Calculated properties

- SiO2 (amorphous, Si-CH3 coverage 4.1 nm⁻²), etch step (*O)3Si(CH3) + HF(g) → (*O)2SiF(CH3) + *OH (HF breaking the Si-O back bond), initial d(Si-O) = 1.62, 1.64, 1.67 Å and d(Si-C) = 1.85 Å at the reacting Si, 1.62 Å bond broken, cell area 1.45 nm²: HSE06-D3(BJ)//r²SCAN+rVV10 (remark: r2SCAN+rVV10 missed its lab check on barriers; may include the release of crowding strain; one patch of a glass that a learned potential made; one site of one small amorphous model) E_act (adsorbed reactants → TS) 1.20 eV, ΔETS vs. isolated reactants 0.81 eV, energy barrier for the reverse reaction 0.89 eV
- Si2H6 on unpassivated, bare Ir(111), coverage 0.98 per nm², reacted: split into Si2H2 (on Ir) and 4 × H (on Ir), 4 Si-H bonds opened: r²SCAN+rVV10 closest bonding distance of adsorbate Si to surface Ir 2.26 angstrom, closest bonding distance of adsorbate H to surface Ir 1.60 angstrom